DFT results

Within r2SCAN+rVV10 and r2SCAN, Ag2HgSnS4 in Pmn21 is found to have a largest longitudinal e of 0.61 C/m², a largest longitudinal d of 15.1 pC/N, a largest shear d of 32.5 pC/N, a size of hydrostatic d of 1.1 pC/N, a largest longitudinal g of 119 mV m/N and a largest thickness coupling k2 of 3.2 %. LaWBO6 in P21 was studied in r²SCAN, where its largest longitudinal e equals 1.58 C/m², its largest longitudinal d equals 15.3 pC/N, its largest shear d equals 18.3 pC/N, its size of hydrostatic d equals 5.2 pC/N, its largest longitudinal g equals 109 mV m/N and its largest thickness coupling k2 equals 11.7 %. Within r2SCAN+rVV10 and r2SCAN, Al2SeS2 in I41md is found to have a largest longitudinal e of 0.15 C/m², a largest longitudinal d of 2.7 pC/N, a largest shear d of 5.1 pC/N, a size of hydrostatic d of 1.7 pC/N, a largest longitudinal g of 49.5 mV m/N and a largest thickness coupling k2 of 0.6 %. ordered BaHf0.75Ti0.25O3 in Amm2 was studied in r²SCAN, where its largest longitudinal e equals 1.15 C/m², its largest longitudinal d equals 4.7 pC/N, its largest shear d equals 7.9 pC/N, its size of hydrostatic d equals 3.4 pC/N, its largest longitudinal g equals 16.5 mV m/N and its largest thickness coupling k2 equals 1.7 %. Within r²SCAN, ordered Ga0.125Al0.875N in Cm is found to have a largest longitudinal e of 1.37 C/m², a largest longitudinal d of 4.5 pC/N, a largest shear d of 5.5 pC/N, a size of hydrostatic d of 0.7 pC/N, a largest longitudinal g of 50.1 mV m/N and a largest thickness coupling k2 of 5.5 %. Within r2SCAN+rVV10 and r2SCAN, Sb2O2(SO4) in P21212 is found to have a largest longitudinal e of 0.19 C/m², a largest longitudinal d of 4.0 pC/N, a largest shear d of 16.8 pC/N, a size of hydrostatic d of 0.0 pC/N, a largest longitudinal g of 33.9 mV m/N and a largest thickness coupling k2 of 0.7 %. FeCl3 in P312 was studied in r2SCAN+U+rVV10 and HSE06, where its largest longitudinal e equals 0.00 C/m², its largest longitudinal d equals 0.0 pC/N, its largest shear d equals 0.0 pC/N, its size of hydrostatic d equals 0.0 pC/N, its largest longitudinal g equals 0.0 mV m/N and its largest thickness coupling k2 equals 0.0 %. Within r2SCAN+U and HSE06, SrLaFeSnO6 in Pc is found to have a largest longitudinal e of 0.40 C/m², a largest longitudinal d of 1.9 pC/N, a largest shear d of 2.8 pC/N, a size of hydrostatic d of 0.8 pC/N, a largest longitudinal g of 10.1 mV m/N and a largest thickness coupling k2 of 0.3 %. Ba2(NO3)(OH)3 in P-62m was studied in r²SCAN, where its largest longitudinal e equals 0.20 C/m², its largest longitudinal d equals 6.0 pC/N, its largest shear d equals 12.1 pC/N, its size of hydrostatic d equals 0.0 pC/N, its largest longitudinal g equals 83.8 mV m/N and its largest thickness coupling k2 equals 0.7 %. Within r²SCAN, shortite Na2Ca2(CO3)3 is found to have a largest longitudinal e of 0.11 C/m², a largest longitudinal d of 2.1 pC/N, a largest shear d of 3.3 pC/N, a size of hydrostatic d of 0.1 pC/N, a largest longitudinal g of 34.7 mV m/N and a largest thickness coupling k2 of 0.2 %. Within r²SCAN, Li7SbO6 in R3 is found to have a largest longitudinal e of 0.58 C/m², a largest longitudinal d of 5.5 pC/N, a largest shear d of 10.2 pC/N, a size of hydrostatic d of 2.4 pC/N, a largest longitudinal g of 67.0 mV m/N and a largest thickness coupling k2 of 2.5 %. HfGeTe4 in Cmc21 was studied in r2SCAN+rVV10 and r2SCAN, where its largest longitudinal e equals 0.36 C/m², its largest longitudinal d equals 8.9 pC/N, its largest shear d equals 13.6 pC/N, its size of hydrostatic d equals 7.7 pC/N, its largest longitudinal g equals 72.8 mV m/N and its largest thickness coupling k2 equals 2.3 %. Within r2SCAN+rVV10 and r2SCAN, ordered Mg0.5Cd0.5Se0.5S0.5 in R3m is found to have a largest longitudinal e of 0.34 C/m², a largest longitudinal d of 6.4 pC/N, a largest shear d of 10.8 pC/N, a size of hydrostatic d of 0.0 pC/N, a largest longitudinal g of 89.3 mV m/N and a largest thickness coupling k2 of 1.8 %. Within r2SCAN+U and HSE06, Na2Mn2O3 in P43212 is found to have a largest longitudinal e of 0.00 C/m², a largest longitudinal d of 0.0 pC/N, a largest shear d of 0.4 pC/N, a size of hydrostatic d of 0.0 pC/N, a largest longitudinal g of 0.0 mV m/N and a largest thickness coupling k2 of 0.0 %. In2TeSe2 in I41md was studied in r2SCAN+rVV10 and r2SCAN, where its largest longitudinal e equals 0.13 C/m², its largest longitudinal d equals 6.5 pC/N, its largest shear d equals 9.9 pC/N, its size of hydrostatic d equals 1.3 pC/N, its largest longitudinal g equals 94.5 mV m/N and its largest thickness coupling k2 equals 0.8 %. Within r²SCAN, BaGaF5 in P212121 is found to have a largest longitudinal e of 0.08 C/m², a largest longitudinal d of 1.3 pC/N, a largest shear d of 5.6 pC/N, a size of hydrostatic d of 0.0 pC/N, a largest longitudinal g of 16.6 mV m/N and a largest thickness coupling k2 of 0.1 %.